We ran r²SCAN+rVV10 on the band of the antisymmetric deformation of CH3 bonded to C (12 modes per cell) at the reacting site after the step O-H* + Hf(OiPr)4 → O-Hf(OiPr)3* + iPrOH on low-cristobalite SiO$_2$(101) (single-silanol coverage: 4.9 nm⁻²) (simulation cell of 1.6 nm²) (remark: such values missed their lab check in r2SCAN+rVV10; the product may have lower forms) and found that its harmonic wavenumber (intensity-weighted mean) is 1483 cm-1 and its harmonic wavenumber with D in place of H is 1065 cm-1.